Computed values

| Crystal | Functional | Remark | Point-defect segregation energy from bulk TaN (negative if exothermic) [eV] |
|---|---|---|---|
| diffusion of the N self-interstitial along the (10-12) twin boundary in WC-type TaN | r2SCAN | not checked against measurements | -5.20 |